Computed values

AgCuO4(110) surface [Imma, no. 74], 6.1 Å film by SevenNet-l3i5 (machine-learned potential) -> surface energy 0.33 J/m2
4H-metallic silver(0001) surface, 16.3 Å film by MEAM (force field) -> surface energy 0.83 J/m2; vs experiment: Ag (Fm-3m): mean surface energy 1.14 J/m²
palladium (Pd) [Fm-3m, no. 225], (001) slab, 9.8 Å film by PBE (remark: doubtful: it includes the strain energy of another functional's geometry) -> surface energy 1.67 J/m2; vs experiment: Pd (fcc, Fm-3m): mean surface energy 2.1 J/m²
α-cristobalite silicon(IV) oxide(001) surface [P4_12_12, no. 92], 5.3 Å film by LDA -> surface energy 2.37 J/m2; vs experiment: SiO2 (amorphous): mean surface energy 0.259 J/m² (296 K, heat of solution)